KSrI$_{3}$ (space group Pm$\bar{3}$m, #221), at p = 1.5 GPa; HSE06@PBE; computed E$_{gap}$: 4.06 eV
BaHfO₉Si₃ (space group P6̄c2); SCAN (remark: doubtful: it includes the strain energy of another functional's geometry); formation energy: -3.39 eV per atom